| Compound | Symmetry | Case | Theory | Computed VBM–CBM gap [eV] |
|---|---|---|---|---|
| ordered Mg₀.₅Zn₀.₅SnAs₂ | I-4, tetragonal | on the lattice of MgCdSn2As4 | hybrid DFT (HSE06) | 0.61 |
| ordered WNbTe₂.₅Se₁.₅ | Pm, monoclinic | - | hybrid DFT (HSE06) | 0.00 |
| GaAgGeO₄ | I-4, tetragonal | - | DFT (PBEsol) | 0.94 |
| tetragonal scheelite VBiO₄ | - | -3% biaxial strain in the (110) plane | hybrid DFT (HSE06) | 3.08 |